Computed values

crystal; functional; length of the reacting Ge–H bond in the first reactant [Å]; Mayer bond order of the first reactant's reacting germanium–hydrogen bond; atomic charge of Ge in the first reactant from Hirshfeld population analysis [e]; length of the hydrogen–fluorine bond that reacts in the second reactant [Å]; Mayer bond order in reactant 2 of the H–F bond involved in the reaction
gas-phase formation of GeF4 and H2 from GeHF3 and HF by protonolysis; ωB97X-D3(BJ); 1.52; 0.94; 0.66; 0.93; 0.97